Calculated properties

formula  space group  system  functional  remark  result
CrCo  Pmma  -  DFT-r2SCAN  -  a 3.972 Å; lattice parameter b 2.451 Å; lattice parameter c 4.316 Å; density 8.770 g/cm³; mean NN distance 2.431 Å; closest atom–atom distance 2.431 Å
2H-niobium disulfide  -  selenium incorporated on the niobium sublattice, substitution level 1/8  MACE-MPA-0 (machine-learned potential)  doubtful: it includes the strain energy of another functional's geometry  substitution energy 4.32 eV
(11$\bar{2}$0)-oriented BiGaTeO$_6$ surface  P312  5.2 Å thick film  DFT-PBEsol  -  EA 5.13 eV
(100)-oriented PtCu$_2$Al surface  I$\bar{4}$m2  3.7 Å thick film  EAM (force field)  -  surface energy σ 1.88 J/m²
(11$\bar{2}$0)-oriented Ta$_6$Nb surface  R$\bar{3}$  12.3 Å thick film  r2SCAN+SOC  doubtful: it includes the strain energy of another functional's geometry  surface energy σ 2.90 J/m²
Nb2Ru3In  P4/mmm  neutral Ru-on-In antisite, 24-atom cell, from the pure elements  optB86b-vdW  doubtful: it includes the strain energy of another functional's geometry  formation energy 1.96 eV
Fe$_4$Pt$_5$Ni  P4/mmm  -  PET-OMat-S (machine-learned potential)  -  mean atomic volume 13.0 Å³ per atom
La$_6$GeTe$_3$S$_2$  C2/m  -  HISS  -  near-Fermi-level density of states (DOS, window half-width ≈ 0.4 eV) 0.361 states/eV per atom